DFT results

ZnAgMgLa in F-43m | r²SCAN | electrons per atom (filled shells, La 5d): 3.2 | band centre from the Fermi level (filled shells, La 5d): -1.63 eV | electrons per atom (filled shells, La 4f): 0.1 | band centre from the Fermi level (filled shells, La 4f): -1.64 eV | electrons per atom (filled shells, Ag 4d): 9.8 | band centre from the Fermi level (filled shells, Ag 4d): -4.93 eV
GaAg3La2 in Pmm2 | r²SCAN | mean Bader charge (La): 1.46 e | mean Bader charge (Ag): -0.76 e | mean Bader charge (Ga): -0.63 e
Zn5PtY2 in Cmcm | r²SCAN | volume: 18 Å³ per atom
Sr2InGa4Al3 in P-4m2 | r²SCAN | electrons per atom (filled shells, Ga 4p): 2.5 | band centre from the Fermi level (filled shells, Ga 4p): -3.11 eV | electrons per atom (filled shells, Al 3p): 2.2 | band centre from the Fermi level (filled shells, Al 3p): -3.54 eV
Cu3NbTe2Se2 in Cmm2 | r2SCAN+rVV10 | elastic constant (C44): 23.4 GPa | elastic constant (C55): 21.9 GPa | elastic constant (C66): 29.0 GPa
Cs4Hg3Br10 in I4/mmm | r2SCAN+rVV10 | plasma frequency: 0.66 eV | rms Fermi velocity: 2.73 ×10⁵ m/s | resistivity times mean free path: 392 ×10⁻¹⁶ Ω m² | lowest plasma frequency: 0.11 eV | highest plasma frequency: 0.80 eV | resistivity times mean free path along best axis: 263 ×10⁻¹⁶ Ω m²
Ga2IrRh in Fm-3m | r²SCAN | plasma frequency: 5.26 eV | rms Fermi velocity: 5.94 ×10⁵ m/s | resistivity times mean free path: 14.4 ×10⁻¹⁶ Ω m²
AuCaSrAs in F-43m | r2SCAN+rVV10 | gap slope with pressure: -20.9 meV/GPa | calculated gap slope with log volume: 1.11 eV | calculated least direct gap slope with log volume: -1.26 eV | hydrostatic bulk modulus: 53.3 GPa
CsScPo2 in P63/mmc | r2SCAN+rVV10 | energy above hull: 0.0 meV/atom | cohesive energy: 3.69 eV/atom | density: 6.52 g/cm³ | formation energy with spin-orbit coupling: -1.117 eV/atom
WCrB2 in Amm2 | r²SCAN | electrons per atom (filled shells, W 5d): 4.9 | band centre from the Fermi level (filled shells, W 5d): -3.97 eV | electrons per atom (filled shells, Cr 3d): 5.1 | band centre from the Fermi level (filled shells, Cr 3d): -2.56 eV | electrons per atom (filled shells, B 2p): 2.6 | band centre from the Fermi level (filled shells, B 2p): -5.43 eV
AlNa3O3 in P2_1/c | HSE | calculated band gap: 4.5 eV
MgCu5Ga7 in Imm2 | r²SCAN | mean Bader basin volume (Mg): 6.6 Å³ | mean Bader basin volume (Cu): 13.5 Å³ | mean Bader basin volume (Ga): 16.4 Å³
Ga3AuTi12 in Pmmm | r²SCAN | log moment slope with log volume: 6.74 | hydrostatic bulk modulus: 122 GPa
Ba12Sb5P2 in C2/m | r2SCAN+rVV10 | magnetic moment: 0.1 μB per atom
SrScBi3 in Pbcm | r2SCAN+rVV10 | mean Bader basin volume (Sr): 21.2 Å³ | mean Bader basin volume (Sc): 12.9 Å³ | mean Bader basin volume (Bi): 41.2 Å³
LiK2PO4 in C2/m | r2SCAN + SOC | valence spin splitting: 0.00 meV | valence spin splitting coefficient α: 0.00 eV Å | conduction spin splitting: 0.00 meV | conduction spin splitting coefficient α: 0.00 eV Å
Ru3MoNb4 in Pmmm | r²SCAN | bulk modulus: 242 GPa
TlFr3As in Cmcm | r2SCAN+rVV10 | states at Fermi level with spin-orbit coupling: 0.54 per eV per atom
AgTe in C2/m | r2SCAN+rVV10 | permittivity at 633 nm (ε1): 5.7 | permittivity at 633 nm (ε2): 8.1
HfTiNb in C2/m | r²SCAN | reflectance (450 nm): 51 % | reflectance (550 nm): 53 % | reflectance (633 nm): 58 % | reflectance (650 nm): 59 %
BaYFe4O7 in P21 | r2SCAN+U | gap slope with pressure: -14.9 meV/GPa | calculated gap slope with log volume: 1.71 eV | calculated least direct gap slope with log volume: 1.21 eV | log moment slope with log volume: 0.11 | hydrostatic bulk modulus: 115 GPa
Ga2InAgSc4 in R-3m | r²SCAN | interband ε2 (0.5 eV): 22 | interband ε2 (0.75 eV): 16 | interband ε2 (1 eV): 25 | interband ε2 (1.25 eV): 27 | interband ε2 (1.5 eV): 28 | interband ε2 (2 eV): 20
Nb5Ba2O9 in P4/mmm | r²SCAN | unscreened plasma energy of free electrons: 3.08 eV | least unscreened plasma energy over polarisations: 1.25 eV | lowest plasmon: 13.37 eV | interband onset: 0.57 eV | sunlight absorbed by an opaque piece: 62 % | daylight through a 10 nm film: 51 %
MnF5 in P2_1 | r2SCAN+U+rVV10 shifted to the HSE06 gap | refractive index at 589 nm (at 12° from a): 2.12 | refractive index at 589 nm (at 18° from c): 2.25 | refractive index at 589 nm (along b): 2.64
C14H18N4Se2 in P-1 | r2SCAN+rVV10 | formation energy: 0.0 eV per atom
Al2Pt3Sc in P6_3/mmc | r²SCAN | interband ε2 (0.5 eV): 29 | interband ε2 (0.75 eV): 29 | interband ε2 (1 eV): 41 | interband ε2 (1.25 eV): 29 | interband ε2 (1.5 eV): 18 | interband ε2 (2 eV): 14
Ru4H3BC12O12 in Cm | r2SCAN+rVV10 shifted to the HSE06 gap | refractive index at long wavelengths: 2.05 | electronic permittivity: 4.21 | refractive index at 589 nm: 2.15 | birefringence at long wavelengths: 0.158 | birefringence at 589 nm: 0.228 | Abbe number: 13
PuAl2Cl8 in C2/c | r2SCAN+rVV10 | formation energy: -2.0 eV per atom
Co2TmSi2 in I4/mmm | r²SCAN | mean Bader charge (Tm): 1.66 e | mean Bader charge (Co): -0.67 e | mean Bader charge (Si): -0.16 e
Ce2LaO4I in P4/mmm | r2SCAN+U | electron density of states mass: 1.1 m_e | effective density of conduction states at 300 K: 3e+19 per cm³ | distance to the next conduction band of its spin: 0.50 eV | distance to the conduction bottom of the other spin: 0.03 eV | hole mass: 6.3 m_e | hole density of states mass: 3.5 m_e
Li5AlS4 in P21/m | r²SCAN | elastic constant (C11): 67.5 GPa | elastic constant (C12): 14.6 GPa | elastic constant (C13): 14.1 GPa | elastic constant (C22): 74.5 GPa | elastic constant (C23): 32.3 GPa | elastic constant (C33): 69.3 GPa
Pd2AcLiGe2 in P-3m1 | r²SCAN | permittivity at 633 nm (ε1): -3.1 | permittivity at 633 nm (ε2): 14